Computed values

crystal  symmetry  case  theory  result
PtRe₂RuSi₂  Pmn2₁  (010) plane strained biaxially by +0.8%  DFT-PBEsol  longest Re–neighbour distance in the first coordination sphere 2.579 Å
PtReS₄  P2/m  at a pressure of 2 GPa  rev-vdW-DF2  longest Re–neighbour distance in the first coordination sphere 2.396 Å; volumetric change -3.755 %
BRe₃  Cmcm  uniaxially strained by -1.6% along [100]  DFT-PBE  longest Re–neighbour distance in the first coordination sphere 2.242 Å; strain averaged over the two transverse directions 0.523 %
NbReV₂Zr₂  C2/m  (010) plane strained biaxially by +1.5%  DFT-PBEsol  longest Re–neighbour distance in the first coordination sphere 2.666 Å; (010) out-of-plane strain -1.811 %